Relaxed structures from a DFT study of the aqueous cleavage of the Si-N bond of Si(OH)3-NHSiH3 (a cluster model of silicon nitride) by water (helped by H2SO4); 3 further explicit waters, its parts already together

They can include metastable forms and fragments. Learned potentials proposed many of the starting structures.

The reactants' complex (17 H, 1 N, 11 O, 1 S and 2 Si atoms, singlet), relaxed in B3LYP-D4 in a continuum of water:
32
pbc="F F F"
O 0.339 -1.714 -2.129
Si -0.596 -0.467 -1.728
O -1.749 -0.737 -0.632
O -1.172 0.18 -3.096
N 0.517 0.775 -0.985
Si 2.111 1.157 -1.796
O -2.002 1.315 1.303
O 1.805 -0.219 3.798
S 0.755 -0.332 2.806
O 1.272 -0.437 1.425
O -0.214 -1.396 3.085
O -0.015 1.04 2.887
O -1.582 -2.656 1.086
O -0.926 3.176 -0.457
O 1.722 -2.697 -0.111
H 0.874 -2.163 -1.405
H -1.683 -1.521 0.016
H -1.966 0.736 -3.091
H 0.739 0.44 -0.015
H 1.823 1.362 -3.227
H 2.611 2.381 -1.142
H 2.984 -0.005 -1.556
H -0.399 3.904 -0.092
H -1.731 2.075 0.739
H -0.009 1.672 -0.838
H -0.819 1.099 2.237
H -1.054 -2.254 1.819
H -1.041 -3.389 0.754
H -1.459 3.574 -1.164
H -2.047 0.564 0.672
H 1.603 -1.981 0.554
H 1.31 -3.481 0.284
